We ran LAK on r2SCAN geometries on an O atom (bonded to 3 Ga; 1.90 Å from the defect) at interstitial H (charge -1; as a hydroxyl; nearest metals Ga at 2.4 Å, Ga at 2.5 Å, Ga at 2.6 Å, Ga at 3.0 Å and In at 3.1 Å) in amorphous In-Ga-Zn oxide (In:Ga:Zn = 1:4:1) (remark: such values missed their lab check; a learned potential made the glass; metals trap two of the electrons, and in HSE06 such forms are almost never as stable as charge +1) and found that its quadrupole coupling C_Q of ¹⁷O is 3.96 MHz. When an O atom (bonded to 2 In and 2 Ga; 2.71 Å from the defect) at an O vacancy holding two H (charge 0; as two H on metals; the missing O was bonded to 2 In and 2 Ga; nearest metals Ga at 2.2 Å, In at 2.3 Å, In at 2.4 Å, Ga at 2.5 Å and In at 3.4 Å) in amorphous In-Ga-Zn oxide (In:Ga:Zn = 2:3:1) is calculated with LAK on r2SCAN geometries (remark: such values missed their lab check; a learned potential made the glass; the sign means little, as η is near 1), the quadrupole coupling C_Q of ¹⁷O is -2.69 MHz. We ran HSE06 on r2SCAN geometries on an O atom (bonded to 2 In, 1 Ga and 1 Zn; 3.51 Å from the defect) at an O vacancy (charge 0; the missing O was bonded to 1 In, 1 Ga and 1 Zn; nearest metals Zn at 1.5 Å, Ga at 1.7 Å, In at 2.5 Å, In at 3.1 Å and Ga at 3.4 Å) in amorphous In-Ga-Zn oxide (In:Ga:Zn = 3:2:1) (remark: such values missed their lab check; a learned potential made the glass) and found that its quadrupole coupling C_Q of ¹⁷O is -2.97 MHz. We ran HSE06 on r2SCAN geometries on an O atom (bonded to 1 Ga and 2 Zn; 2.82 Å from the defect) at interstitial H (charge -1; as H on metal; nearest metals Zn at 1.6 Å, Zn at 2.2 Å, Zn at 2.4 Å, Zn at 2.8 Å and Ga at 2.8 Å) in Ga-Zn-O in the amorphous phase (Ga:Zn at. ratio 1:1) (remark: such values missed their lab check; a learned potential made the glass; usually not the lowest form at this charge; includes a lasting rearrangement of the glass) and found that its quadrupole coupling C_Q of ¹⁷O is 4.89 MHz. When an O atom (bonded to 2 In and 2 Ga at 1.88 to 2.31 Å) in In-Ga-O in the amorphous phase (In:Ga at. ratio 1:2) (quenched, defect-free, sample ID 3) is calculated with r2SCAN with semicore states (remark: such values missed their lab check; a learned potential made the glass), the quadrupole coupling C_Q of ¹⁷O is 2.90 MHz. We ran r2SCAN on an O atom (bonded to 1 In, 1 Ga and 1 Zn; 2.67 Å from the defect) at interstitial H (charge -1; as a hydroxyl; nearest metals Ga at 2.4 Å, In at 2.5 Å, Ga at 2.7 Å, Zn at 2.7 Å and In at 2.7 Å) in amorphous mixed oxide of indium, gallium and zinc in the atomic proportions 2:1:1 (remark: such values missed their lab check; a learned potential made the glass; metals trap two of the electrons, and in HSE06 such forms are almost never as stable as charge +1; includes a lasting rearrangement of the glass) and found that its quadrupole coupling C_Q of ¹⁷O is 5.48 MHz and its field-gradient asymmetry η is 0.33. When an O atom (bonded to 3 Ga; 2.91 Å from the defect) at an O vacancy holding two H (charge 0; as two H on metals; the missing O was bonded to 3 Ga; nearest metals Ga at 1.8 Å, Ga at 2.1 Å, Ga at 2.2 Å, Ga at 3.1 Å and Zn at 3.4 Å) in Ga-Zn-O in the amorphous phase (Ga:Zn at. ratio 5:1) is calculated with LAK on r2SCAN geometries (remark: such values missed their lab check; a learned potential made the glass), the quadrupole coupling C_Q of ¹⁷O is 4.47 MHz. When an O atom (bonded to 3 Ga; 3.81 Å from the defect) at interstitial H (charge -1; as H on metal; nearest metals Zn at 1.7 Å, Ga at 1.7 Å, Ga at 3.2 Å, Ga at 3.3 Å and Ga at 3.4 Å) in amorphous Ga-Zn oxide (Ga:Zn = 2:1) is calculated with HSE06 on r2SCAN geometries (remark: such values missed their lab check; a learned potential made the glass; usually not the lowest form at this charge; includes a lasting rearrangement of the glass), the quadrupole coupling C_Q of ¹⁷O is 6.89 MHz. We ran HSE06 on r2SCAN geometries on an O atom (neighbours Ga at 1.89 Å (which has 4 O), Zn at 2.08 Å (4 O), In at 2.15 Å (5 O), In at 2.18 Å (6 O); 2.64 Å from the defect) at an O vacancy holding one H (charge +1; as H on metal; the missing O was bonded to 2 In and 2 Zn; nearest metals Zn at 1.7 Å, Zn at 1.8 Å, In at 2.5 Å, In at 2.7 Å and Zn at 3.6 Å) in amorphous mixed oxide of indium, gallium and zinc in the atomic proportions 3:1:1 (remark: such values missed their lab check; a learned potential made the glass) and found that its quadrupole coupling C_Q of ¹⁷O is 3.62 MHz and its field-gradient asymmetry η is 0.58. We ran r2SCAN on an O atom (bonded to 2 In and 2 Zn; 3.39 Å from the defect) at an O vacancy holding one H (charge -1; as H on metal; the missing O was bonded to 2 In, 1 Ga and 1 Zn; nearest metals In at 2.0 Å, In at 2.2 Å, Zn at 2.5 Å, Ga at 3.0 Å and Zn at 3.1 Å) in amorphous In-Ga-Zn oxide (In:Ga:Zn = 2:1:3) (remark: such values missed their lab check; a learned potential made the glass; metals trap two of the electrons, and in HSE06 such forms are almost never as stable as charge +1) and found that its quadrupole coupling C_Q of ¹⁷O is -2.28 MHz and its field-gradient asymmetry η is 0.51. When an O atom (bonded to 3 In and 1 Ga at 2.03 to 2.21 Å) in amorphous In-Ga oxide (In:Ga = 3:1) (defect-free, quenched sample 8) is calculated with r2SCAN with semicore states (remark: such values missed their lab check; a learned potential made the glass), the quadrupole coupling C_Q of ¹⁷O is 2.29 MHz. We ran HSE06 on r2SCAN geometries on an O atom (bonded to 3 In and 1 Zn; 3.41 Å from the defect) at an O vacancy holding two H (charge +2; as one H on metal and a hydroxyl; the missing O was bonded to 4 In; nearest metals In at 1.9 Å, In at 2.0 Å, In at 2.4 Å, In at 2.6 Å and In at 3.3 Å) in amorphous In-Zn oxide (In:Zn = 2:1) (remark: such values missed their lab check; a learned potential made the glass; includes a lasting rearrangement of the glass) and found that its quadrupole coupling C_Q of ¹⁷O is 1.37 MHz. We ran r2SCAN with semicore states on an O atom (bonded to 4 In at 2.11 to 2.29 Å) in amorphous In-Zn oxide (In:Zn = 5:1) (defect-free, quenched sample 3) (remark: such values missed their lab check; a learned potential made the glass; the sign means little, as η is near 1) and found that its quadrupole coupling C_Q of ¹⁷O is -1.49 MHz. When an O atom (bonded to 2 In and 1 Ga; 3.55 Å from the defect) at an O vacancy holding one H (charge +1; as H on metal; the missing O was bonded to 2 In and 1 Ga; nearest metals Ga at 2.0 Å, In at 2.1 Å, In at 2.2 Å, In at 3.4 Å and In at 3.6 Å) in In-Ga-O in the amorphous phase (In:Ga at. ratio 2:1) is calculated with r2SCAN (remark: such values missed their lab check; a learned potential made the glass; includes a lasting rearrangement of the glass), the quadrupole coupling C_Q of ¹⁷O is 4.70 MHz and the field-gradient asymmetry η is 0.60. When an O atom (bonded to 2 In and 3 Zn at 1.96 to 2.46 Å) in In-Zn-O in the amorphous phase (In:Zn at. ratio 1:2) (quenched, defect-free, sample ID 7) is calculated with r2SCAN with semicore states (remark: such values missed their lab check; a learned potential made the glass), the quadrupole coupling C_Q of ¹⁷O is -2.11 MHz. When an O atom (bonded to 2 In and 1 Ga at 1.85 to 2.22 Å) in In-Ga-O in the amorphous phase (In:Ga at. ratio 1:1) (quenched, defect-free, sample ID 7) is calculated with LAK on r2SCAN geometries (remark: such values missed their lab check; a learned potential made the glass), the quadrupole coupling C_Q of ¹⁷O is 4.20 MHz.